First-principles data

LiGdHg$_{14}$Be$_4$Se$_{20}$ [P1], (011)-oriented surface; r2SCAN+rVV10 (remark: perhaps lowered by a distortion); surface energy 0.44 J/m²